First-principles data

- Sc6AsSe5 [C2/m]: linear response in r²SCAN λ_e-ph 0.41
- Sc4ZnS2 [Cmcm]: linear response in r²SCAN λ_e-ph 0.50